According to r2SCAN+rVV10, the reaction Si-H + HCl → Si-Cl + H2 of one molecule with one Si-H bond in hydrogenated amorphous silicon carbide (SiC:H) with 42% H (modelled as Si40C44H60) (at one 1.48 Å bond picked as typical, with the attacked Si bonded to H at 1.48, C at 1.85, C at 1.87 and C at 1.89 Å, and the leaving H to 1 Si, in the product) (remark: the glass is a bond-switching model) has a separation between the Si under attack and the incoming molecule's Cl of 2.11 Å.